Simulation summary

Compound  Space group  System  Method  Remark  Substitutional energy [eV]
SnPtSe4  P2/m  In substituting for Sn, 1 in 4  optB88-vdW  -  0.0
InGaS2  P63mc  Pb substituting for In, 1 in 8  DFT (LDA)  doubtful: it includes the strain energy of another functional's geometry  1.6
beta-silicon nitride  P6$_{3}$/m  O dopant on a N site (site 2 of 2), 1 in 24  DFT-PBE  -  1.1
In$_{2}$GaP$_{2}$Bi  P3m1  Si dopant on a Bi site, 1 in 4  DFT-r2SCAN  doubtful  0.1
Sn3SiGe4  P-43m  Ga substituting for Si, 1 in 4  PET-OMat-S (machine-learned potential)  -  -0.3
Ta3CN2  P-6m2  Nb substituting for Ta (next to 6 N), 1 in 12  PET-OMAD-S (machine-learned potential)  -  0.1
HfTiC$_{2}$  R$\bar{3}$m  O dopant on a C site, 1 in 14  LAK  doubtful: it includes the strain energy of another functional's geometry  -4.7
Ta$_{2}$NbC$_{3}$  I4/mmm  B dopant on a C site (next to 4 Nb and 2 Ta), 1 in 15  DFT-PBEsol  -  0.1
rutile TiO2  P42/mnm  Cl substituting for O, 1 in 16  DFT-PBEsol  -  3.1
Mg$_{2}$CdZn$_{3}$O$_{6}$  P3m1  In dopant on a Cd site, 1 in 4  DFT-PBE  doubtful  0.2
β-indium monoselenide  -  As dopant on a Se site, 1 in 16  r2SCAN+D3(BJ)-ATM  doubtful: it includes the strain energy of another functional's geometry  1.8
Ga$_{3}$PAsSb  P3m1  Sn dopant on a Sb site, 1 in 4  DFT-PBEsol  -  0.4
half-Heusler TiPtSn  F-43m  V substituting for Ti, 1 in 8  DFT-r2SCAN  doubtful: it includes the strain energy of another functional's geometry  1.6
silica  P1  B dopant on a Si site (site 2 of 4), 1 in 8  DFT-PBE  doubtful: it includes the strain energy of another functional's geometry  3.4
Na3As-type sodium antimonide  -  Sr dopant on a Na site (11-fold site), 1 in 18  PW91  -  -0.1
SnGeSTe  R3m  Sb substituting for Sn, 1 in 7  MACE-MPA-0 (machine-learned potential)  -  0.7
TiNbW₂Al₁₂  #69  Hg atom occupying an Al lattice site (next to 8 Al, 1 Nb, 1 Ti and 2 W), 1 out of 24  r2SCAN+SOC  doubtful: it includes the strain energy of another functional's geometry  0.9
Sb2S3  C2/m  As substituting for S (3-fold site), 1 in 18  DFT (LDA)  -  1.1
GeBi$_{2}$Te$_{4}$  -  As dopant on a Te site (next to 3 Bi) in a sheet, 1 in 16  DFT-r2SCAN  doubtful: it includes the strain energy of another functional's geometry  0.8
W2GeSi3  P2/m  Zn substituting for Ge, 1 in 4  DFT-PBEsol  -  0.4
Ga$_{3}$AlPAs$_{3}$  P1  Zn dopant on an Al site, 1 in 4  PET-OMat-S (machine-learned potential)  -  0.8
Sn$_{3}$GeO$_{8}$  Cmmm  Sb dopant on a Sn site (site 1 of 2), 1 in 6  DFT-PBEsol  doubtful  1.3
B$_{6}$P$_{5}$As  Cm  C dopant on a P site (site 4 of 5), 1 in 15  PET-OMat-S (machine-learned potential)  -  1.9
Sn2PtSSe5  P3m1  I substituting for S, 1 in 4  optB88-vdW  -  0.3